Computed values

Formula	Space group	System	Method	Remark	Result
HgBeZn2S2Se2	P2	+1.5% shear strain between [001] and [010]	r2SCAN	without LO-TO splitting	highest Γ-point phonon frequency 461 1/cm
InGa2PSb2	P3m1, #156	at 4 GPa	rMS-RPBEl	-	cell volume per atom 26.5 Å^3/atom
HfSn2O6	P-31m, #162	-	rev-vdW-DF2	without LO-TO splitting	highest Γ-point phonon frequency 708 1/cm
Cd2ScBiO6	R3, #146	-	PBE0+SOC	-	cell volume per atom 12.8 Å^3/atom